Q: What does optB88-vdW//rev-vdW-DF2 give for the decomposition of surface-bound Ru(CH3C(O)CHC(CH2)O)(acac) to adsorbed ruthenium mono(acetylacetonate) and adsorbed CH3C(O)CHC(CH2)O on the ruthenium (10-15) surface (acac: acetylacetonate) (remark: the same calculation in rev-vdW-DF2 missed its lab check)?
A: The activation barrier from the adsorbed reactant is 1.07 eV.